* sublimation 1/2 Ir2(cod)2(OEt)2(s) → IrC10H17O(g), molecular solid crystallizing in P2/c, primitive cell containing 2 formula units: r2SCAN+rVV10//rev-vdW-DF2 (remark: the same calculation in rev-vdW-DF2 missed its lab check on differences between like compounds) E_sub (no ZPE or thermal corrections) 225.8 kJ/mol, latent heat of sublimation at 298 K, estimated by subtracting 2RT from the static energy 220.8 kJ/mol
* bulk solid AsCl3, crystal of discrete molecules, P212121, 4 f.u. per primitive cell: r2SCAN+rVV10//rev-vdW-DF2 (remark: the same calculation in rev-vdW-DF2 missed its lab check on differences between like compounds) E_sub (no ZPE or thermal corrections) 59.6 kJ/mol, heat of sublimation at 298 K 54.7 kJ/mol
* solid Cu(C8H15N2)2 (C8H15N2 has SMILES CC[N-]C(C)=CC(C)=NC), molecular solid crystallizing in P-1, primitive cell containing 4 formula units: r2SCAN+rVV10//rev-vdW-DF2 (remark: the same calculation in rev-vdW-DF2 missed its lab check on differences between like compounds) E_sub (no ZPE or thermal corrections) 137.9 kJ/mol, latent heat of sublimation at 298 K, estimated by subtracting 2RT from the static energy 133.0 kJ/mol
* solid Ga(iPr-amd)2Cl, molecular solid crystallizing in C2/c, primitive cell containing 2 formula units: PBE0-D4//rev-vdW-DF2 (remark: the same calculation in rev-vdW-DF2 missed its lab check on differences between like compounds) E_sub (no ZPE or thermal corrections) 123.8 kJ/mol, latent heat of sublimation at 298 K, estimated by subtracting 2RT from the static energy 118.9 kJ/mol, change in D4 dispersion energy on sublimation (static, gas minus crystal) 136.2 kJ/mol